[PBE+D4] NaLi2Bi3S6 (C2/m), +3% equibiaxial strain in (010): atomic volume = 22.9 A^3/atom
[GFN1-xTB (tight binding)] Ga5P2As3 (I-4m2), -1.6% biaxial strain in the (001) plane: atomic volume = 23.0 A^3/atom
[PBE+D4] In2AlN3 (Cmc21), +2.25% equibiaxial strain in (100): atomic volume = 14.1 A^3/atom
[PET-OMat-S (machine-learned potential)] CoPtSi2 (P4/mmm) (remark: doubtful: it relaxed to a cell whose proportions differ from the given one's by over 8%): atomic volume = 12.7 A^3/atom